Simulation summary

W at the (20-21)[1-210] symmetric tilt grain boundary in hcp Ru, substituting for Ru 3.5 Å from the boundary plane, one solute atom per 0.72 nm² by r2SCAN meta-GGA (remark: this method missed its lab check) → ΔE$_{seg}$ (bulk Ru substitutional reference, negative = exothermic segregation) -0.04 eV